We ran PBEsol ΔSCF on r2SCAN+rVV10 geometries on a surface Co atom (bonded to 9 Co, and to F of the adsorbate; 0.1 Å above the adsorbate-free surface's top heavy atom; one of 3 alike) beside intact adsorbed MoF6 on bare Co(0001) (coverage 1.19 per nm²) (remark: its lab check passed, but had no case like this; its calibration, in a metal, may not carry over; at best metastable, as a reacted form is lower; about the mean of a spin-split line) and found that its core-level Co 2p3/2 binding energy (from the Fermi level, calibrated to one measured line) is 778.18 eV.